First-principles data

Task: estimate the DFT-PBEsol result for CsInI2 [R-3m].
Answer: calculated band gap 2.3 eV